Computed values

bixbyite diindium trioxide, Ru substituting for In, In site type: 6 × O at mean 2.18 Å, spin polarization 2 μB at q = +1 and 1 μB at q = 0; r2SCAN + one-dimensional multiphonon theory with HSE06 coupling (remark: a real capture probably passes through an excited state; one charge would lose its carrier to a band; other routes probably dominate; such values missed their lab check badly, and real capture can be far faster); direct MPE electron capture cross section at room temperature (initial charge +1) 3.2e-22 cm²